Computed values

LDA run on polar orthorhombic HfO2 (space group 29) with cation-site Mg at 6.25% and compensating O vacancies on 3.12% of the O sublattice, (111) film at -2% biaxial strain, one quasi-random Hf30Mg2O62 cell, uniform polarization reversal with oxygen crossing the cation planes, through Pbcm (remark: the same calculation in r2SCAN+rVV10 missed its lab check; real films switch at far lower fields) finished: ideal coercive field from the steepest point of the switching energy profile, forward = 26.2 MV/cm, E_c,int from the path's maximum slope, backward direction = 18.1 MV/cm
rev-vdW-DF2 run on CH3C(O)2CHC(CH3)O* → acac* + O* on the Rh(100) surface, acac: acetylacetonate (remark: this method missed its lab check) finished: E_TS − E_IS, with the adsorbed reactant as initial state = 0.23 eV